{"formula": "rhombohedral Sr2SbBr", "sg": "R-3m", "xc": "r²SCAN+rVV10", "volume [A^3/atom]": 36}
{"formula": "orthorhombic Mg2VN3", "sg": "Cmc2_1", "xc": "r2SCAN", "volume [A^3/atom]": 12}
{"formula": "MnP-type RhSb", "xc": "r2SCAN", "magnetization M [Bohr magnetons per atom]": 0.0}